At the DFT-r2SCAN level, hexagonal Nb2Ni3Ge [P6_3/mmc] shows a NN Ni–Ni separation of 2.38 Å, a distance between the nearest nickel and germanium atoms of 2.41 Å and a distance between the nearest niobium and nickel atoms of 2.79 Å. According to r²SCAN+rVV10, monoclinic Sr6Bi2PSe [P2_1/c] has a number of 6s electrons per bismuth atom in filled states of 1.8, an occupied Bi 6s band centre relative to E_F of -10.79 eV, a number of 6p electrons per bismuth atom in filled states of 4.9, an occupied Bi 6p band centre relative to E_F of -2.18 eV, a number of 3p electrons per phosphorus atom in filled states of 5.0 and an occupied P 3p band centre relative to E_F of -2.37 eV. According to r²SCAN+U+rVV10, tetragonal Fr2MoOCl5 [I4mm] has an in-plane (ab) hole effective mass of 8.4 m0 and a c-axis hole mass m_h,c of 5.6 m0. At the DFT-r2SCAN level, monoclinic SrPdO(AsO4) [C2/c] shows a Bader volume averaged over Sr sites of 16.9 Å3, a Bader volume averaged over Pd sites of 14.8 Å3, a Bader volume averaged over As sites of 7.9 Å3 and a Bader volume averaged over O sites of 14.7 Å3. At the DFT-r2SCAN level, tetragonal Ni2Zn5 [P4/mbm] shows an optical dielectric constant (real part, 633 nm) of 6.1 and an imaginary dielectric function ε_2(633 nm) of 14. At the r²SCAN+rVV10 level, triclinic C20H20N2O8Zn [P-1] shows a number of 2p electrons per carbon atom in filled states of 2.6, a DOS-weighted average of E − E_VBM over occupied C 2p states of -5.56 eV, a number of 2p electrons per oxygen atom in filled states of 4.7 and a DOS-weighted average of E − E_VBM over occupied O 2p states of -4.20 eV. According to DFT-r2SCAN, orthorhombic CaTi3Bi4 [Fmmm] has a ⟨q_Bader⟩(Ca) of 1.38 e, a ⟨q_Bader⟩(Ti) of 0.94 e and a ⟨q_Bader⟩(Bi) of -1.05 e. At the r²SCAN+U level, trigonal Sr3Fe2OsO9 [P-3m1] shows an average volume per atom of 12 Å3/atom.